PBEsol ΔSCF on r2SCAN geometries predicts that a titanium atom occupying a molybdenum lattice site next to hydrogen at an interstitial site in 2H-MoS2 in P6_3/mmc (2H polytype, at the measured lattice, charge -1, atom: S with 1 Ti at 2.39 Å and 2 Mo at 2.41 Å, 2.4 Å from the defect) (remark: such values missed their lab check, which had only other elements) has a S 2p core-electron binding energy shift (ΔCEBE) relative to the pristine lattice of -0.90 eV. PBEsol ΔSCF on r2SCAN geometries predicts that a silver atom occupying a zinc lattice site in zinc-blende ZnS in F-43m (charge -1, atom: S with 3 Zn at 2.28 Å and 1 Ag at 2.49 Å, 2.5 Å from the defect) (remark: such values missed their lab check, which had only other elements) has a S 2p core-electron binding energy shift (ΔCEBE) relative to the pristine lattice of -0.77 eV. r2SCAN ΔSCF gives Mo on W's site next to interstitial H in 2H-WS2 in P63/mmc (2H polytype, at the measured lattice, charge -1, atom: S with 1 H at 1.45 Å, 2 W at 2.42 to 2.43 Å and 1 Mo at 2.73 Å, 1.4 Å from the defect) (remark: such values missed their lab check, which had only other elements) a S 2p core-electron binding energy shift (ΔCEBE) relative to the pristine lattice of -0.14 eV, an initial-state component of the sulfur 2p XPS chemical shift, referenced to the defect-free host of -0.18 eV and a core-hole screening component of the sulfur 2p XPS chemical shift vs. the defect-free crystal of 0.04 eV. HSE06 ΔSCF on r2SCAN geometries predicts that a sulfur atom occupying a carbon lattice site next to a sulfur atom occupying a carbon lattice site in 4H-SiC (4H polytype, charge 0, on the C site with 4 Si at 1.89 Å and the C site with 4 Si at 1.88 to 1.90 Å, atom: S with 4 Si at 2.12 to 2.43 Å, part of the defect) (remark: such values missed their lab check, which had only other elements) has a S 2p XPS chemical shift vs. S on the C site (q = +2) of -1.54 eV. r2SCAN ΔSCF predicts that a magnesium atom occupying a gallium lattice site next to a sulfur atom occupying a phosphorus lattice site in zinc-blende GaP (charge 0, atom: S with 3 Ga at 2.41 Å and 1 Mg at 2.47 Å, part of the defect) (remark: such values missed their lab check, which had only other elements; one k-point can split like atoms by about 0.3 eV) has a S 2p XPS chemical shift vs. S on the P site (q = +1) of -0.46 eV, an initial-state contribution to the S 2p core-level shift relative to substitutional S on the P site in charge state +1 of -0.63 eV and a S 2p XPS shift due to final-state effects (referenced to sulfur substituting for phosphorus in the +1 charge state) of 0.17 eV. PBEsol ΔSCF on r2SCAN geometries gives a sulfur atom occupying an oxygen lattice site next to a scandium atom occupying a hafnium lattice site in m-HfO2 (charge +3, on the O site with 3 Hf at 2.04 to 2.14 Å, atom: S with 2 O at 1.64 to 1.65 Å, 1 Sc at 2.48 Å and 4 Hf at 2.64 to 3.14 Å, part of the defect) (remark: such values missed their lab check, which had only other elements) a S 2p XPS chemical shift vs. S on the O site (q = 0) of 5.21 eV. HSE06 ΔSCF on r2SCAN geometries predicts that a sulfur atom occupying a nitrogen lattice site next to a scandium atom occupying an aluminum lattice site in wurtzite AlN (charge +1, atom: S with 3 Al at 2.20 Å and 1 Sc at 2.42 Å, part of the defect) (remark: such values missed their lab check, which had only other elements) has a S 2p XPS chemical shift vs. S on the N site (q = +1) of -0.12 eV.